Calculated properties

formula; symmetry; system; theory; remark; result
otherwise clean silicon (001) surface with 2×1 periodicity and a single phosphorus atom immediately below the reaction site; -; reaction H* + H* → H2(g) (recombinative desorption) at neighbouring atoms of two dimers in one row (Si-H and Si-H), surface supercell of 2.36 nm²; HSE06-D3(BJ)//r2SCAN+rVV10; "not checked against measurements; a bare dimer is flat rather than buckled in some state; includes a rearrangement after desorption; its electronic state is in doubt"; desorption energy E_des (gaseous product) -0.19 eV
gas-phase fragmentation of precursor ion [CHFBr2]⁻ (a loose complex) to product ion [CFBr2]⁻ by neutral loss of H; -; -; ωB97M-V//ωB97X-D3(BJ); not checked against measurements; energy of dissociation at 0 K 2.79 eV
alpha-quartz SiO2; P3221; As on Si's site next to interstitial O, charge +1, C1 symmetry, local vibrational mode: the only one, in a phonon gap; RPBE at r2SCAN's lattice; its lab check passed, but had no case like this; harmonic frequency 915 1/cm
amorphous InGaZnO4 generated with a cooling rate of 270 K/ps; -; "O atom (bonded to 2 In, 1 Ga and 1 Zn; 3.49 Å from the defect) at interstitial H (charge +1; as a hydroxyl; nearest metals Ga at 2.4 Å, In at 2.6 Å, In at 2.8 Å, Zn at 2.9 Å and Ga at 3.1 Å)"; r2SCAN; "not checked against measurements; a learned potential made the glass; without the cell's charged background, about 0.2 eV higher per unit of positive charge; with the core hole its sign may differ"; "initial-state contribution to the O 1s binding energy shift from the average over O atoms in the defect-free film 0.27 eV; initial-state ΔBE(O 1s) vs. the same atom without the defect 0.12 eV"
gaseous MoMe(CO); -; name: carbonyl(methyl)molybdenum; r2SCAN-D4//ωB97X-D3(BJ); not checked against measurements; "vertical ionisation energy (VIE) 7.85 eV; adiabatic ionization energy 6.95 eV"
4H-silicon carbide; -; Bi-on-C substitution, 4H, hex. C site, net charge +1, excl. free-carrier scattering, orientation avg.; HSE06 (partly with r2SCAN force constants) + T-matrix and Boltzmann transport; "the same calculation in r2SCAN missed its lab check on dopants that give free carriers; the defect's scattering is probably a little low; from a small supercell, whose images affect the defect strongly"; "defect density required to reduce the lattice thermal conductivity by 10% at 300 K 1.3e+18 cm^-3; defect density required to reduce the lattice thermal conductivity by 50% at 300 K 2.5e+19 cm^-3"
isolated neutral B–Na diatomic system; -; collision: head-on, energy: CM frame, electronic state: lowest found; scalar-relativistic Hartree-Fock; not checked against measurements; "internuclear separation at closest approach for E = 1000 eV 0.2344 Å; internuclear separation at closest approach for E = 3000 eV 0.1268 Å"
SiMe2Cl2 adsorbed on bare RuAl(110); -; molecularly adsorbed at 1.00 per nm²; r2SCAN+rVV10; at best metastable, as a reacted form is lower in r2SCAN+rVV10; "deformation energy of the substrate 0.07 eV; energy cost of distorting the adsorbate from its free geometry to its adsorbed geometry 0.02 eV; interaction energy between the distorted adsorbate and distorted surface -1.07 eV; E_c^nl contribution to E_ads -0.45 eV"
zinc-blende InP; F-43m; O on P's site, charge 0, spin 1/2, about Td symmetry, nucleus: P with 4 In at 2.56 to 2.57 Å, 8.32 Å from the atom with the most spin, mean of 12 alike; DD-PBE0 on HSE06 geometries; the isotropic part lacks core polarization; "³¹P isotropic hyperfine interaction a_iso 24.6 MHz; ³¹P anisotropic hyperfine coupling constant b (A∥ = a + 2b) 1.78 MHz"
LaRhIn; P-62m; r2SCAN structure; PBEsol + Boltzmann transport with a constant mean free path; the same calculation in r2SCAN missed its lab check; "effective carrier density derived from the magnitude of the averaged Hall coefficient at 295 K 16.4 ×10²² cm⁻³; Hall mobility per nanometre of carrier mean free path (T = 295 K) 0.223 cm2/V·s"
process e⁻ + CHF2CF2CHF2 → CHF2CF2⁻ + CHF2 (DEA, gas phase); -; parent molecule: 1,1,2,2,3,3-hexafluoropropane; r2SCAN-D4//ωB97X-D3(BJ); not checked against measurements; thermodynamic energy threshold E_thr at 0 K 2.21 eV
Ti(HBr)(NH)* fragmentation step giving Ti(NH)* + HBr* on a TiN(100) slab with an N/Ti mixed termination; -; -; RPBE//rev-vdW-DF2; "freeing the products takes more than this barrier; a reactant or product has no intact minimum"; intrinsic activation energy of the surface step, from the adsorbed reactant 0.40 eV
bare Ru(0001) vs. a-Al2O3 (7.2 OH/nm²); -; initial uptake of tetrakis(dimethylamido)titanium with no inhibitor, under 10 Pa of precursor; transition-state theory on optB88-vdW//r2SCAN+rVV10 (no better than guessing on published processes); "r2SCAN+rVV10 missed its lab check on sticking probabilities; first steps on ideal surfaces, not a film's selectivity; one patch of a glass that a learned potential made; the slab has a lower form; this approach missed its lab check on selectivity; uptake on Ru(0001) may be too high"; "decadic logarithm of the uptake rate ratio r(Ru(0001))/r(Al2O3) at 150 °C 0.0; decadic logarithm of the uptake rate ratio r(Ru(0001))/r(Al2O3) at 250 °C 0.0; decadic logarithm of the uptake rate ratio r(Ru(0001))/r(Al2O3) at 350 °C 0.7"
phosphorus on the indium site near the HfO2/InP(001) interface (In-terminated InP); -; 3.6 Å into the InP from interface 1, the upper cation-terminated (001) face of InP against HfO2, at a site bonded to 4 P; HSE06; "one site in one model; a metastable level; includes a wider rearrangement of the stack; its depth differs with its charge; this method missed its lab check; includes rebonding"; "ε_vert(+1→+2) − E_VBM(InP) 0.41 eV; lattice relaxation energy following the vertical +1 → +2 transition 0.81 eV; configuration coordinate displacement ΔQ for the +2/+1 transition 16.7 amu^½ Å"
A15 V3Al; -; -; optB88-vdW//rev-vdW-DF2; has imaginary modes; ΔH_f(298 K), harmonic approximation -0.126 eV atom⁻¹
antipolar Pbca-ZrO2 with 3.12% of the host cations replaced by calcium and 1.56% of the oxygen sites left vacant to compensate; -; in-plane lattice fixed to the polar phase's (001) plane at +2% biaxial strain, most stable orientation of this phase, one Zr31CaO63 special quasirandom structure; r2SCAN+rVV10; -; "average volume per cation 34.48 Å3; mean in-plane stress (tensile positive) 6.3 GPa"
gas-phase dissociative ionization e⁻ + AuMe3(PMe3) → AuMe3 + PMe3⁺ + 2 e⁻; -; -; B2GP-PLYP-D3(BJ)//ωB97X-D3(BJ); not checked against measurements; thermodynamic energy threshold E_thr at 0 K 9.63 eV
the gas-phase dissociation SiCl2(NMe3) → SiCl2 + NMe3; -; -; CCSD(T)//ωB97X-D3(BJ); not checked against measurements; BDE at 0 K 1.21 eV
Al3Sc; Pm-3m; Si on Sc's site; RPBE; not checked against measurements; "defect formation energy relative to the lowest-energy Si site at the Al-rich limit where a native defect becomes spontaneous 0.36 eV; defect formation energy relative to the lowest-energy Si site at the Sc-rich limit where a native defect becomes spontaneous 3.33 eV; relative formation energy of Si (most stable site = 0) at chemical potentials midway between the two limits 1.84 eV"
Br-covered Ag(100) at a coverage of 3.0 Br atoms/nm², starting from the clean surface; -; reaction HBr(g) → Br(surface) + 1/2 H2(g), cell area 1.33 nm²; rev-vdW-DF2//r2SCAN+rVV10; r2SCAN+rVV10 missed its lab check; mean reaction energy between zero coverage and this coverage -1.30 eV
the gas-phase dissociative electron attachment e⁻ + InH(OiPr) → In(OiPr)⁻ + H; -; -; CCSD(T)//ωB97X-D3(BJ); not checked against measurements; thermodynamic energy threshold E_thr at 0 K 0.62 eV
one hydrogen atom introduced into the amorphous Ta2N structure; -; one supercell, highest-energy transition state of the easiest percolating path, with Ta atoms at 1.82, 1.83 and 1.87 Å, ZPE not included; r2SCAN; "not checked against measurements; for H in metallic glasses such barriers are mostly above the measured ones; a learned potential made the glass"; "overall activation barrier per atom for permeation from H2 in the gas phase 0.26 eV; diffusion energy barrier 0.97 eV"
gaseous CoO(OH)2; -; name: dihydroxooxocobalt; ωB97M-V//ωB97X-D3(BJ); -; anion relaxation energy (E_relaxed − E_neutral geometry) -0.94 eV
an interstitial O2 molecule in amorphous Ga2O3; -; at a site beside a void where it rests at charge 0 as a triplet O2 molecule, with O bonded to no metal, and O bonded to no metal; DD-PBE0; "a learned potential made the glass; not checked against measurements, and a related check on crystals missed; one site in one model"; effective Hubbard correlation energy U of the defect -0.08 eV